Computed values

YTiGe in P4/nmm, neutral Y vacancy, 24-atom cell
functional: PBEsol
mean outward NN displacement Δr around the defect: 0.011 Å
max. displacement of host atoms: 0.199 Å

ZrTaIr2Si2 in Pmn21, neutral Zr-on-Si antisite (next to 4 Ir, 2 Ta and 3 Zr), 24-atom cell, from the pure elements
functional: PET-OMAD-S (machine-learned potential)
ΔEf: 3.7 eV